DFT results

DFT-PBEsol gives a CaLaPdAu(110) slab (space group F-43m) (5.1 Å thin film) a work function of 2.71 eV.

DFT (r2SCAN) predicts that a (100) film of Pt4NiCu5 (about 13 Å thick (on the ordered crystal's own axes)) (remark: doubtful) has a work function of 4.96 eV.